cubic VMnFe4 (F-43m, cubic), constrained to the VMoFe4 lattice / optB88-vdW (remark: doubtful) / net spin moment 1.71 μB/atom
orthorhombic C2N2Te3 (Pnma, orthorhombic), P = 1 GPa / rVV10 / calculated smallest direct gap 1.234 eV